Simulation summary

bare (110) surface of NiAl, ordered monolayer of the phosphonic acid C4H11O3P (R-PO(OH)2 → RPO3H* + ½ H2, R = butyl), packing density 3.46 molecules/nm², 2 per supercell
functional: rev-vdW-DF2
remark: not checked against measurements
energy change per molecule on reaction of the gas with the uncoated surface (negative if energy is released): -2.54 eV
SAM formation energy per area vs the unfunctionalized surface and gas-phase precursor (favorable when negative): -8.8 eV/nm²
work function of the unfunctionalized surface: 4.91 eV

3C-GaP, complex of a Zn atom occupying a Ga lattice site and an O atom occupying a P lattice site, charge -1, spin 1/2, about Cs symmetry, nucleus: P with 4 Ga at 2.35 to 2.38 Å, 2.38 Å from the atom with the most spin, mean of 2 alike
functional: PBEsol on HSE06 geometries
remark: this charge is never the stable one; the isotropic part lacks core polarization; in a test radical the isotropic part was over 25% off the all-electron value
isotropic ³¹P hyperfine coupling constant: 88.5 MHz
b(³¹P) (A∥ = a + 2b): 12.5 MHz

B in-diffusion at the N-terminated ε-TaN(10-11) surface, boron at 1.2 atoms per nm², moving from its lowest energy minimum at depths up to 2.15 Å to its lowest at depths of 2.15 to 4.3 Å
functional: rev-vdW-DF2
remark: not checked against measurements; metastable, as a structure with a displaced host atom lies over 1 eV lower; the saddle leads to a state with a displaced host atom; not the effective barrier, as the route passes a lower minimum that would trap the atom
transition-state energy relative to the initial state, excluding zero-point energy: 3.03 eV

amorphous phase of In-Ga-Zn-O with 1:3:2 cation stoichiometry, O atom (bonded to 2 In and 2 Ga; 2.97 Å from the defect) (the higher in coupling of 2 such) at interstitial H (charge -1; as a hydroxyl; nearest metals Zn at 2.7 Å, Ga at 2.7 Å, Ga at 2.9 Å, In at 2.9 Å and Ga at 3.2 Å)
functional: DFT (r2SCAN)
remark: such values missed their lab check; a learned potential made the glass; metals trap two of the electrons, and in HSE06 such forms are almost never as stable as charge +1
C_Q (e²qQ/h) of ¹⁷O: 1.37 MHz
EFG tensor asymmetry: 0.54

amorphous phase of In-Ga-Zn-O with 2:1:2 cation stoichiometry, O vacancy holding one H (charge -1; with two electrons trapped on metals)
functional: DFT (r2SCAN)
remark: not checked against measurements; a learned potential made the glass; without the cell's charged background, about 0.2 eV higher per unit of positive charge; with the core hole its sign may differ; most sites may ionize in a larger cell; some sites aren't minima in HSE06; some sites include a lasting rearrangement of the glass; most sites are probably less stable than at charge +1
initial-state O 1s binding energy shift (averaged over O atoms within 4 Å of the defect, relative to the same atoms in the defect-free structure, mean of 25 sites): -0.04 eV
initial-state ΔE_B(O 1s) (mean for the defect's O neighbors within 4 Å, referenced to the same atoms in the defect-free cell, lowest of 25 sites): -0.23 eV
defect-induced change in the average initial-state 1s binding energy of the same oxygen atoms within 4 Å of the defect (maximum across 25 sites): 0.18 eV

silyl-transfer reaction Mo(CH2CHCH2)4 + Si2H6 → Mo(CH2CHCH2)3(SiH3) + SiH3CH2CHCH2 in the gas phase
functional: ωB97X-D3(BJ)
bond length r(Mo–C) (reactant 1, reacting bond): 2.29 Å
Mayer bond order of the reacting Mo-C bond in the first reactant: 1.93
Hirshfeld charge of Mo in the first reactant: 0.48 e
d(Si–Si) of the reacting bond in the second reactant: 2.33 Å
Mayer bond order of the reacting Si–Si bond in the second reactant: 0.95
second reactant's Hirshfeld charge on the reaction-site silicon atom: 0.2 e

adsorbate-free Ni (111) facet, C atom (in CO; bonded to O, and to 3 Ni of the surface) of the adsorbed product of the step CoCp(CO)2 → Co(C5H5)(CO)* + CO*, adsorbate coverage of 1.20 per nm²
functional: RPBE ΔSCF on r2SCAN+rVV10 geometries
remark: not checked against measurements; the product may have lower forms
C 1s CLS (ref. C bonded to O and Co in gaseous Co(C5H5)(CO)2, work function of the adsorbate-free surface added): -2.41 eV

surface-fluorinated (-111)-oriented monoclinic HfO2 (fluorine areal density 18.3 nm⁻²), surface Hf atom (bonded to 3 O and 4 F, and to I of the adsorbate; 2.3 Å below the adsorbate-free surface's top heavy atom) beside intact adsorbed HfI4, adsorbate coverage of 0.76 per nm²
functional: r2SCAN ΔSCF on r2SCAN+rVV10 geometries
remark: its lab check passed, but had no case like this; the surface is metastable, as it has a lower form; its calibration, in a metal, may not carry over; at best metastable, as a reacted form is lower; a bond of the surface opens; less sure, as electrons probably drifted into a level that the hole pulls down; less sure for a transition metal in a compound
Hf 4f7/2 BE (vs. E_vac of the adsorbate-free surface, one-point calibration to experiment): 24.43 eV